Computed values

* trigonal YIr₂O₆ (P3̄1m, #162): r²SCAN+DMFT at 600 K with no U on the anions (remark: as a metal, which may be false) DMFT optical spectral weight below 0.5 eV relative to band theory 94 %, DMFT-calculated visible light transmission (VLT) through a 10 nm layer 86.7 %, DMFT-calculated solar-weighted absorptance of the optically smooth metal 71 %, α_DMFT(λ = 633 nm) 4.5 per μm, 633 nm optical reflectivity within DMFT 7 %, paramagnetic gap from the DMFT optics calculation 0.0 eV
* orthorhombic TiRuO₄ (Cmmm, #65): r²SCAN+DMFT at 600 K with no U on the anions DMFT optical spectral weight below 0.5 eV relative to band theory 67 %, DMFT-calculated visible light transmission (VLT) through a 10 nm layer 64.9 %, DMFT-calculated solar-weighted absorptance of the optically smooth metal 71 %, α_DMFT(λ = 633 nm) 9.0 per μm, 633 nm optical reflectivity within DMFT 20 %, paramagnetic gap from the DMFT optics calculation 0.0 eV